Computed values

Compound  Symmetry  System  Functional  Remark  Result
Si–N bond cleavage in Si(NH₂)₃-N(CH₃)SiH₃ (a cluster model of SiCN) by F⁻ in aqueous solution  -  associative pathway, 3 additional explicit waters, etchant concentration 1 mol/L  ωB97M-V/C-PCM//B3LYP-D4  this method missed its lab check  Gibbs energy of the product complex relative to the separated reactants (25 °C) 16.4 kJ/mol
reaction Ni(acac)* → Ni* + acac* on Ni(111)  -  acac: acetylacetonate  RPBE//rev-vdW-DF2  -  activation barrier from the adsorbed reactant 1.74 eV
amorphous mixed oxide of indium, gallium and zinc in the atomic proportions 1:2:1  -  Ga atom (with a share of the trapped electrons; neighbours O at 1.83, 1.92 and 2.01 Å; nearest metal Ga at 2.55 Å; 2.94 Å from the defect) at interstitial H (charge -1; as a hydroxyl; nearest metals Ga at 2.5 Å, Ga at 2.6 Å, Ga at 2.9 Å, Ga at 3.0 Å and Zn at 3.2 Å)  DFT-r2SCAN  such values missed their lab check; a learned potential made the glass; metals trap two of the electrons, and in HSE06 such forms are almost never as stable as charge +1  quadrupole coupling C_Q of ⁷¹Ga -26.0 MHz; field-gradient asymmetry η 0.56
H_i in a-In-Ga-Zn-O (In:Ga:Zn = 4:1:1)  -  S3 (174-atom structural model)  DFT-HSE06  a learned potential made the glass; not checked against measurements; the RPA puts such levels lower in energy  transition level below conduction band (+1/-1, between each charge's most stable site, counting only the hydride at -1) -0.96 eV; transition level below conduction band (+1/-1, between each charge's most stable site) -0.80 eV
zinc-blende GeSi  F-43m  Al on Ge's site, ordered model, charge -1  DFT-r2SCAN  -  displacement of Al from the lattice site 0.00 Å
Mo(110), with half a layer of O in threefold hollows (2×1)  -  Mo atom (bonded to 6 F) of intact adsorbed MoF6, coverage 0.89 per nm²  r2SCAN on r2SCAN+rVV10 geometries  partly dissociated, with a bond stretched by over 18%; at best metastable, as a reacted form is lower; a bond of the surface opens  Bader charge of Mo (ground state) 2.55 e; Bader charge of Mo (with the core hole, counting its charge) 2.26 e; local spin moment of Mo (ground state) 1.49 μB; local spin moment of Mo (with the core hole) 2.35 μB; adsorbate's gain of Bader electrons with the core hole (which overstates the charge transfer) 1.15
the gas-phase dissociative ionization e⁻ + InHMe → InMe + H⁺ + 2 e⁻  -  -  r2SCAN-D4//ωB97X-D3(BJ)  not checked against measurements  thermochemical threshold energy at 0 K 15.12 eV
La substituting for Hf in a W(110)/monoclinic HfO₂(010)/W(110) stack  -  at interface 1, 2.6 Å from the electrode's outer plane, bonded to 5 O, 9.4×10¹³ per cm²  DFT-PBEsol  one site in one model; not checked against measurements  formation energy at the electrode's Fermi level (against double hcp La and hcp Hf) -0.28 eV
H₃O⁺-promoted hydrolysis of the Si–N bond of the Si3N4 model cluster Si(NH₂)₂F-N(SiH₃)₂ in water  -  associative pathway, 3 additional explicit waters, etchant concentration 1 mol/L  r2SCAN-D4/SMD//B3LYP-D4  this method missed its lab check; the change with temperature is unreliable; probably overstates the barrier, as another protonated group would leave first; ωB97M-V's Si-N barriers are far below those from measured etch rates  log10 of the Eyring rate per bond in s⁻¹ (80 °C, 1 mol/L of etchant) 7.0; log10 of the Eyring rate per bond in s⁻¹ (160 °C, 1 mol/L of etchant) 7.0
gaseous Ni(MeCp)2  -  name: bis(methylcyclopentadienyl)nickel  ωB97M-V//ωB97X-D3(BJ)  the singlet is spin-contaminated, so the true gap is probably about twice this  electronic energy of the singlet relative to the triplet 0.45 eV
bare Ir(111)  -  C atom (in C10H8Ru; bonded to H, 2 C and Ru; C-C 1.42 to 1.45 Å, C-Ru 2.21 Å; one of 4 alike) of reacted RuCp2 (split into C10H8Ru (on Ir) and 2 × H (on Ir)), coverage 0.98 per nm²  r2SCAN ΔSCF on r2SCAN+rVV10 geometries  its lab check passed, but had no case like this; other products may be lower  core-level C 1s binding energy (from the Fermi level, calibrated to one measured line) 284.36 eV
Ca-doped layered hexagonal ZnO (4.17% of cation sites, layers held flat)  -  0 GPa, Zn₄₆Ca₂O₄₈ quasirandom supercell, single configuration  r2SCAN+rVV10  -  volume per cation site 22.75 Å³; c/a ratio 1.298
amorphous mixed oxide of indium, gallium and zinc in the atomic proportions 4:2:3  -  O atom (neighbours In at 2.07 Å (which has 5 O), In at 2.13 Å (5 O), In at 2.16 Å (6 O)), defect-free, quenched sample 3, rearranged to a lower-energy structure, broadened by 1 eV, energy axis aligned to the experimental ZnO peak  r2SCAN with half a core hole  such values missed their lab check; a learned potential made the glass  onset of the O K-edge absorption (where the cross-section reaches 0.25 Mb) 530.95 eV; centroid of the O K-edge absorption (over 528 to 548 eV) 538.25 eV; peak energy of the O K-edge absorption (1st of 3 peaks) 533.0 eV; peak energy of the O K-edge absorption (2nd of 3 peaks) 540.6 eV; peak energy of the O K-edge absorption (3rd of 3 peaks) 546.1 eV
polar orthorhombic (Pca21) ZrO2 with N on 3.12% of the anion sites and compensating vacancies on 1.56% of the O sites  -  stress-free, Zr32O61N2 cell  r2SCAN+rVV10  not checked against measurements  mean optical permittivity 5.14
HfZrO₄  Pc, no. 7  Ca interstitial defect, ordered alloy, at the energy minimum of the migration path  DFT-HSE06  depends on the cell's size; a rival form or path lies close; not checked against measurements  relaxation volume (charge +2, Fermi level at the valence band top) 20.6 Å³; relaxation volume (charge +2, Fermi level at the conduction band bottom) 24.1 Å³
Ta  Im3̄m, no. 229  vacancy-mediated Ru diffusion, substitutional on the Ta site, paired with V_Ta  RPBE on r2SCAN geometries  not checked against measurements  migration barrier (in all three dimensions) 1.77 eV; top of the highest hop in which the guest moves (above the lowest guest-vacancy pair) 1.77 eV; solute-vacancy binding energy (positive if they attract) 0.26 eV
complex of Hf_W and a nearby H adatom in unsupported monolayer 2H-WS₂  -  -  DFT-HSE06  the same atoms are lower as another defect; such sites, shapes and spins missed their lab check  distance from the Hf atom to its nearest neighbour, S (charge +1) 2.48 Å; Bader charge of the Hf atom (charge +1) 1.97 e; distance from the H atom to its nearest neighbour, S (charge +1) 1.35 Å; height of the H atom above the sheet's outer atomic plane (charge +1) 1.25 Å; Bader charge of the H atom (charge +1) 0.10 e; net spin moment (charge 0) 1 μB
polar orthorhombic (Pca21) ZrO2 with Y on 12.5% of the cation sites and F on 6.25% of the anion sites  -  stress-free, one quasi-random Zr28Y4O60F4 cell  r2SCAN+rVV10  -  effective coordination number of Y 6.9; mean bond length of Y 2.270 Å; effective coordination number of Zr 6.7; mean bond length of Zr 2.146 Å; effective coordination number of O 3.4; mean bond length of O 2.152 Å
amorphous SiN:H containing 20 at.% hydrogen (modeled as Si₄₄N₆₂H₂₆)  -  reaction Si-N + HF → Si-F + H-N of one molecule with one Si-N bond, one typical reaction site, bond length 1.76 Å, first shell of the attacked Si: 4 N, of the leaving N: 1 H and 2 Si at 103° and 121° to the bond  rev-vdW-DF2 on r2SCAN+rVV10 geometries  not checked against measurements; the glass is a bond-switching model  energy of the molecule beside the bond before it reacts (relative to the free gas and the empty glass) -0.03 eV
gas-phase dissociative ionization e⁻ + ZnCl(OtBu) → Zn(OtBu) + Cl⁺ + 2 e⁻  -  -  ωB97M-V//ωB97X-D3(BJ)  not checked against measurements  thermochemical threshold energy at 0 K 17.51 eV
reaction HfI* → Hf* + I* on Si-terminated HfSi(210) (axes b < c < a)  -  -  rev-vdW-DF2  -  Hf-I distance in the transition state (breaking bond) 4.19 Å; magnitude of the transition state's imaginary frequency (rigid slab) 24 cm-1; net Bader charge on the adsorbate in the transition state -0.02 e; zero-point correction to the forward barrier -0.01 eV
one Pt atom on a substrate-free 1T-PtSe₂ single layer with an isolated Se vacancy in the upper atomic plane of Se  -  adsorbed state for incidence from below  r2SCAN+rVV10  -  Bader charge of Pt -0.04 e; Hirshfeld moment of Pt 0.00 μB; net spin moment 0 μB; shortest Pt-Se distance 2.28 Å; shortest Pt-Pt distance 2.64 Å
Si–N bond-breaking reaction between OH⁻ and Si(NH₂)₂-NH in the Si3N4 model ring Si(NH₂)₂NH(SiH₂NH)₂ under aqueous conditions  -  associative pathway, 3 additional explicit waters, etchant concentration 1 mol/L  PBE0-D3(BJ)/SMD//B3LYP-D4  this method missed its lab check; in ωB97M-V/SMD it lies below a neighboring minimum, so is no barrier from that side  Gibbs energy of the third transition state relative to the separated reactants (H transfer, 25 °C) 58.2 kJ/mol
solid Mo(C2HF2N)(CO)5 (C2HF2N has SMILES [C-]#[N+]C(F)F)  -  P1̄ molecular solid, 2 f.u. in each primitive cell, hypothetical packing borrowed from the analogous chromium compound  rev-vdW-DF2  this method missed its lab check on differences between like compounds  change in zero-point energy on sublimation -4.6 kJ/mol